Crystal & Space group & System & Theory & Remark & Defect formation energy [eV] \\
\hline
AuCuAl2O4 & P-6m2 & neutral O vacancy (next to 3 Al and 1 Cu), 32-atom cell, from the pure elements & SevenNet-l3i5 (machine-learned potential) & - & 5.2 \\
HfSiO4 & I41/amd, No. 141 & neutral Si antisite on the Hf site (Si_Hf), 36-atom supercell, referenced to the pure elements & AM05 & doubtful: it includes the strain energy of another functional's geometry & 6.8 \\
Al4GeO8 & C2/m & neutral H interstitial, 26-atom cell, from the pure elements & GGA-PBEsol & - & 2.2 \\
Cs3P2Cl9 & P-3m1, No. 164 & neutral vacancy on the P sublattice (V_P), 28-atom supercell, referenced to the pure elements & r²SCAN & - & 2.9 \\